First-principles data

At the r2SCAN level, ZnGa3 (P-6m2) (on the lattice of ZnAl3) shows a lowest optical phonon at the zone centre (negative if imaginary) of -40.17 cm⁻¹.
According to HSE06, AlCuNiHf (#44) has a volume of 14.3 Å³ per atom.